Calculated properties

Compound & Symmetry & Method & Mean electronic relative permittivity & Long-wavelength refractive index (mean over directions) & Birefringence (extraordinary less ordinary index) \\
\hline
AgLaMoO$_{8}$W & I$\bar{4}$, tetragonal & DFT-PBEsol & 4.858 & 2.204 & -0.021 \\